DFT results

glassy WO3, reaction W-O + H2 → W-H + H-O of one molecule with one W-O bond, in the reactant complex for cleavage of one typical W–O bond (length 1.83 Å, W–O–W angle 112°, W center bound to 6 O, departing O to 2 W) / r2SCAN+rVV10 (remark: a learned potential made the glass; its cells are open ones, with large voids) / q_Bader(attacked W): 2.98 e / leaving O Bader charge: -1.06 e / Bader effective charge of the attacking H atom from the molecule: 0.01 e / net atomic charge of the transferred H from Bader analysis: -0.01 e